Computed values

With r2SCAN, of the electrons alone, at long wavelengths, we obtain for Bi2WO6 (Aea2) a birefringence of 0.047 and a refractive index of 2.379.
Calculations on dolomite-type SrSn(BO3)2 (R-3) with Boltzmann equation in the hybrid HSE06 yield a share of the lattice thermal conductivity that is tunnelling between modes at 300 K by the Boltzmann equation in HSE06 of 2.81 %, a ratio of the best direction's lattice thermal conductivity to the worst's at 300 K by the Boltzmann equation in HSE06 of 1.66, a lattice thermal conductivity in its worst direction at 300 K by the Boltzmann equation in HSE06 of 5.39 W/(m K), a mean width of the phonons, as a share of their frequency, at 300 K by the Boltzmann equation in HSE06 of 1.39 % and a mean lattice thermal conductivity in HSE06 at 300 K of 7.75 W/(m K).
With G0W0@r2SCAN, with spin-orbit coupling where it matters, at 300 K, we obtain for Ba2Ca2Sb2S (I4/mmm) a density-of-states mass of the holes by G0W0 of 0.61 mₑ.
Calculations on Cu2CoO4 (Fd-3m) with r2SCAN+U (remark: without scattering by electrons or spins) yield a lattice thermal conductivity along a at 300 K by the Boltzmann equation in r2SCAN+U of 40.15 W/(m K), a lattice thermal conductivity along b at 300 K by the Boltzmann equation in r2SCAN+U of 40.15 W/(m K), a lattice thermal conductivity along c at 300 K by the Boltzmann equation in r2SCAN+U of 40.15 W/(m K), a lattice thermal conductivity in its best direction at 300 K by the Boltzmann equation in r2SCAN+U of 40.15 W/(m K) and a mean lattice thermal conductivity with one isotope of each element at 300 K by the Boltzmann equation in r2SCAN+U of 40.57 W/(m K).
Calculations on LaTeI (Pnma) with DFT (r2SCAN) yield a shear modulus of 15 GPa and a Young's modulus of 40 GPa.
With DFT (r2SCAN), we obtain for Rh6In2Si (Fm-3m) a shear modulus of 51 GPa and a Young's modulus of 140 GPa.
Calculations on CaAg4Al8 (I4/mmm) with DFT (r2SCAN) yield a magnetic moment of 0.0 μB/atom.
With DFT (r2SCAN), we obtain for Cs5Bi2(0001) surface (R-3m) an ionization potential of 1.8 eV.
Calculations on In4GeS4 (Pa-3) with hybrid DFT (HSE06) yield a calculated least direct gap of 2.01 eV, a calculated band gap with spin-orbit coupling of 1.96 eV, a density of 4.66 g/cm³ and an energy above competing phases of -9 meV/atom.
With DFT (r2SCAN), we obtain for Zn2Ga2O5 (R3m) a shear modulus of 53 GPa and a Young's modulus of 145 GPa.
With r2SCAN, Reuss's bound at 300 K, we obtain for MnNi4Al3 (Im-3m) a Reuss bulk modulus at 300 K by r2SCAN of 160.9 GPa.
With r2SCAN+DMFT at 600 K with a fixed double counting, paramagnetic, with an assumed rate for phonons, we obtain for Fe13Rh3 (P4/mmm) a resistivity at 600 K by DMFT of 72 μΩ cm and a Seebeck coefficient at 600 K by DMFT of 0.6 μV/K.
Calculations on MgZnO2(110) surface (Pna2_1) with DFT (r2SCAN) yield a surface energy of 1.3 J/m2.
With DFT (r2SCAN), we obtain for Hf2GaSi (Amm2) a bulk modulus of 146 GPa.
With an optimally tuned hybrid (PBE-based, with a spin-orbit correction), we obtain for xenotime-type lutetium arsenate a calculated excess of the least direct gap over the band gap, by the optimally tuned hybrid of 0.00 eV.
With DFT (r2SCAN), we obtain for Zr2TaC2 (C2/m) a shear modulus of 123 GPa and a Young's modulus of 304 GPa.
Calculations on Ru4Al3B2 (P4/mmm) with DFT (r2SCAN) yield a bulk modulus of 241 GPa.
With r2SCAN+rVV10, we obtain for K2GeSe3 (P-1) a volume of 31 Å³/atom.
Calculations on Cd3Zr2O7 (Cmc21) with r2SCAN+rVV10 yield a volume of 13 Å³/atom.
With r2SCANh, we obtain for baddeleyite-type NbON (P21/c) a formation energy of -2.0 eV/atom.
With DFT (r2SCAN), we obtain for 2H-AuAlO2 (P63/mmc) a formation energy of -2.1 eV/atom.
Calculations on LiV2F7 (C2/c) with DFT (r2SCAN) yield a density of 3.59 g/cm³, an energy above competing phases of 4 meV/atom and a cohesive energy of 4.96 eV/atom.
With DFT (r2SCAN), we obtain for orthorhombic GdTiO3 a largest atomic moment of 6.80 μB, a magnetisation of 1.19 T and a lead of parallel spins over the best other order of -35 meV per magnetic atom. When it is measured, the saturation moment per atom is 1.16 μB (at high field, magnetization).
With DFT (r2SCAN), we obtain for YInS3 (Pnma) a formation energy of -1.5 eV/atom.